{"formula": "In2Te2S", "sg": "R3m", "xc": "rev-vdW-DF2", "volume per atom [Å^3/atom]": 28.5}
{"formula": "monoclinic GeN₄SiZn₂", "sg": "Pc, no. 7", "xc": "DFT-PBEsol", "calculated direct gap E_g,dir [eV]": 2.604}